Calculated properties

Task: estimate the DD-PBE0 on HSE06 geometries result for the nitrogen interstitial (N_i) in bixbyite In2O3 (charge +1, spin 1, about C1 symmetry, nucleus: In with 6 O at 2.07 to 2.25 Å, 2.94 Å from the atom with the most spin).
Answer: e²Qq/h of ¹¹⁵In 254 MHz and Voronoi spin population of the atom 0.011 electrons